Simulation summary

SrSbBr (space group P21/m); HSE06; bandgap calculated with spin–orbit coupling (SOC) 0.17 eV
BiSnAsS (space group Pmm2); r2SCAN+rVV10; bandgap calculated with spin–orbit coupling (SOC) 0.00 eV